formula	symmetry	case	method	specific surface energy [J/m^2]
CoNiBe2	I4/mmm	(213) surface, no spin	r2SCAN	3.34
ZnVN2 (112)	I-42d	-	r2SCAN	1.30